Computed values

Crystal, Case, Functional, Remark, Result
reaction MoCp(CO)2(NO)* → MoCp(CO)2* + NO* on Mo(321) precovered with 1.8 (Cp) per nm², 1.67 nm² surface supercell, harmonic transition-state theory on optB88-vdW//rev-vdW-DF2, "the same calculation in rev-vdW-DF2 missed its lab check on clean surfaces' barriers; an adsorbed state may be short-lived; the saddle has no imaginary mode on a rigid slab; may be too fast, as any rise to the separated fragments isn't counted", decadic logarithm of the forward rate coefficient in s⁻¹ at 200 °C 2.5; decadic logarithm of the forward rate coefficient in s⁻¹ at 300 °C 4.3; decadic logarithm of the forward rate coefficient in s⁻¹ at 400 °C 5.5
cleavage of C2H2* into CHC* and H* on CsCl-structured RuSi(110) with Ru/Si termination and 14.4 preadsorbed Si per nm², 0.97 nm² surface supercell, harmonic transition-state theory on r2SCAN+rVV10//rev-vdW-DF2, "the same calculation in rev-vdW-DF2 missed its lab check on clean surfaces' barriers; the surface itself rearranges; an adsorbed state may be short-lived; the barrier may be too high, as the path starts above the reactants' lowest state; the barrier may be too low, as DFT didn't follow the whole path", decadic logarithm of the forward rate coefficient in s⁻¹ at 200 °C -6.1; decadic logarithm of the forward rate coefficient in s⁻¹ at 300 °C -2.7; decadic logarithm of the forward rate coefficient in s⁻¹ at 400 °C -0.3
the reaction Ir(acac)(CO)2* + H* → Ir(CO)2* + Hacac* on Ir(100), "Hacac: acetylacetone (enol), acac: acetylacetonate", harmonic transition-state theory on rev-vdW-DF2, "this method missed its lab check on barriers; the saddle is only one stage's, and another may be higher; DFT didn't follow the whole path", "log10(kf/s⁻¹) at 200 °C, per site at unit coverages 4.1; log10(kf/s⁻¹) at 300 °C, per site at unit coverages 5.7; log10(kf/s⁻¹) at 400 °C, per site at unit coverages 6.9; log10(k_rev/s⁻¹) at 300 °C, per site at unit coverages 2.9"
the reaction cyclo[CCHCHCHCCHCHCH]* → CHCHCCHCHCHCCH* on Rh(100), -, harmonic transition-state theory on optB88-vdW//rev-vdW-DF2, the same calculation in rev-vdW-DF2 missed its lab check on barriers, decadic logarithm of the forward rate coefficient in s⁻¹ at 200 °C 5.9; decadic logarithm of the forward rate coefficient in s⁻¹ at 300 °C 7.2; decadic logarithm of the forward rate coefficient in s⁻¹ at 400 °C 8.2; log10 of the reverse rate constant in s⁻¹ at 300 °C -4.4
the reaction AlH3(N(CH3)3)* → AlH2(N(CH3)3)* + H* on Al/Co-terminated CoAl(110) precovered with 6.6 Cl per nm², 0.91 nm² cell, harmonic transition-state theory on rev-vdW-DF2, "this method missed its lab check on clean surfaces' barriers; the layer rearranges into a higher form than its reference, and a lower one may exist; may be too fast, as any rise to the separated fragments isn't counted", "decadic logarithm of the forward rate coefficient in s⁻¹ at 200 °C 11.6; decadic logarithm of the forward rate coefficient in s⁻¹ at 300 °C 11.9; decadic logarithm of the forward rate coefficient in s⁻¹ at 400 °C 12.1; log10 of the reactive sticking probability at 300 °C, assuming no blocking by the layer 0.0"
the reaction SiBrN(CH3)2* → N(CH3)2* + SiBr* on Si-terminated C49-TiSi2(021) (axes a < c < b), -, harmonic transition-state theory on RPBE//rev-vdW-DF2, -, "decadic logarithm of the forward rate coefficient in s⁻¹ at 200 °C 11.2; decadic logarithm of the forward rate coefficient in s⁻¹ at 300 °C 11.6; decadic logarithm of the forward rate coefficient in s⁻¹ at 400 °C 11.8; log10(k_rev/s⁻¹) at 300 °C, per site at unit coverages 8.6"
bond scission in WOF4* giving WF4* + O* on Si-terminated tetragonal WSi2(112) after adsorption of an additional 14.5 Si atoms nm⁻², 1.24 nm² surface supercell, harmonic transition-state theory on RPBE//rev-vdW-DF2, "an adsorbed state may be short-lived; the search may have missed a lower arrangement of the layer; only an estimate, as no saddle converged; may be too fast, as any rise to the separated fragments isn't counted", decadic logarithm of the forward rate coefficient in s⁻¹ at 200 °C 1.3; decadic logarithm of the forward rate coefficient in s⁻¹ at 300 °C 3.1; decadic logarithm of the forward rate coefficient in s⁻¹ at 400 °C 4.4
the reaction AlHI2* → AlHI* + I* on Al/Cu-terminated θ-CuAl2(101), -, harmonic transition-state theory on RPBE//rev-vdW-DF2, -, "decadic logarithm of the forward rate coefficient in s⁻¹ at 200 °C 12.2; decadic logarithm of the forward rate coefficient in s⁻¹ at 300 °C 12.2; decadic logarithm of the forward rate coefficient in s⁻¹ at 400 °C 12.2; log10(k_rev/s⁻¹) at 300 °C, per site at unit coverages 10.2; log10 of the reaction probability per gas-surface collision at 300 °C 0.0"